Calculated properties

When hexagonal InGaO3 (space group P63/mmc) (+0.75% shear strain between [0001] and [11-20]) is calculated with r2SCAN, the ⟨dNN⟩ is 1.987 Å, the shortest bond length from Ga to its first coordination sphere is 1.917 Å and the first-shell Ga bond distance (max.) is 1.958 Å.

When tetragonal Ir2Co4AlGa5 (space group I4/mmm, no. 139) is calculated with r²SCAN+rVV10, the D(E) averaged from about 0.4 eV below to about 0.4 eV above EF is 0.342 states/eV per atom, the degree of spin polarisation around EF is 23.56 % and the highest spin magnetic moment among all atomic sites is 0.678 μB.

We ran AM05 on Mg2Sn2Se3Te (space group Cm) and found that its computed Eg is 0.40 eV.

When rhombohedral Zr2Mo3Ir (space group R-3m, no. 166) (+1.5% shear, axes [11-20] and [1-100]) is calculated with optB88-vdW, the computed Eg is 0.00 eV.

When rhombohedral IGZO (space group R3m, no. 160) (-1% (0001) biaxial strain) is calculated with PET-OMat-S (machine-learned potential), the cell volume per atom is 12.0 Å3/atom.

When orthorhombic Y2Ag4GaSi3 (space group Amm2, no. 38) is calculated with r2SCAN, the formation energy from the elements is -0.43 eV atom⁻¹.

When tetragonal FePt2Ni (space group P4/mmm, no. 123) (-0.5% (001) biaxial strain) is calculated with EAM (force field), the cell volume per atom is 12.7 Å3/atom.

We ran r²SCAN+SOC on monoclinic La6SbAs3Se2 (space group C2, no. 5) (with the lattice vectors of Y6SbAs3Se2) and found that its computed Eg is 0.00 eV.